Computed values

Crystal & Symmetry & Case & Theory & Volume per atom [Å³ per atom] \\
\hline
ordered CuIn₀.₅Ga₀.₅S₂ & #82 & uniaxial [110] strain of +0.75% & r2SCAN meta-GGA & 20 \\
Rh2NiCu4 & I4/mmm & - & DFT (PBEsol) & 13 \\
In2GaAlSe4 & C2 & - & HSE06 hybrid DFT & 29 \\
PdNiAuSn & #119 & - & DFT (PBEsol) & 15 \\
In₂AlBAs₄ & #38 & - & N12 & 22 \\
HgCuSTe & R3m & - & r2SCAN meta-GGA & 25 \\
La₃ZnCd & #63 & - & r2SCAN+SOC & 30 \\
Tl₂TeCl₂Br₄ & #87 & - & PET-OMat-S (machine-learned potential) & 35 \\
K₃Mg₂BiO₆ & #12 & - & HSE06 hybrid DFT & 14 \\
Rb₄HClBr₂ & #10 & - & SOGGA & 36 \\
Ga₂PbTe₄ & #12 & - & r2SCAN meta-GGA & 35 \\
ScZrNi₄Ga₂ & #187 & - & DFT-LDA & 14 \\
ordered Mg₀.₂₅Hg₀.₅Zn₀.₂₅Te & #156 & - & r2SCAN0 & 33 \\
RbZn₂BO₃Cl₂ & #155 & - & DFT-LDA & 20 \\
BNT & #99 & - & DFT (PBEsol) & 12 \\
LiSc₂BiO₆ & #146 & at p = 8 GPa & WC & 11 \\
NaICl₂ & #15 & ε_biax = +1% in the (001) plane & WC & 31 \\
TaNb3Mo4 & Pmmm & - & PET-OMat-S (machine-learned potential) & 17 \\
KZn2BO3Cl2 & R32 & +1.5% biaxial strain in the (0001) plane & PBE0 & 21 \\
HfZr3Ta4N4 & I4mm & - & r2SCAN+SOC & 14 \\
ordered Mg₀.₂₅Zn₀.₇₅Te & #115 & - & PET-OMAD-S (machine-learned potential) & 29 \\
ordered CoPSe₀.₂₅S₀.₇₅ & #146 & - & HSE06 hybrid DFT & 13 \\
Y₆Zn₃AlGa₂ & #71 & uniaxial [001] strain of +2.4% & r2SCAN meta-GGA & 23 \\
V3Al & Cmmm & - & SevenNet-l3i5 (machine-learned potential) & 14 \\
TiRu₄Al₃ & #139 & - & DFT (PBEsol) & 13 \\
Zn₆S₅Te & #8 & - & r2SCAN+D4 & 21 \\
YZn₂Ga₂ & #139 & at p = 1.5 GPa & r2SCAN meta-GGA & 18 \\
Pb₃Sn₃S₄Se₂ & #156 & - & r2SCAN meta-GGA & 27 \\
TiPd₅ & #65 & - & DFT (PBEsol) & 15 \\
ordered Cd₀.₂Zn₀.₈Se₀.₈Te₀.₂ & #160 & ε_biax = -1.6% in the (112̄0) plane & r2SCAN meta-GGA & 25 \\
ordered LiGaS₁.₅Se₀.₅ & #160 & - & BEEF-vdW & 21 \\
BaAgAu₂Ga & #119 & - & HSE12 & 24 \\